Pd4Yb3Ge4 (Immm, no. 71) by DFT-r2SCAN -> volume per atom 18.5 Å³ per atom
Er2Nb3Ge4 (Pnma) by DFT-r2SCAN -> volume per atom 18.6 Å³ per atom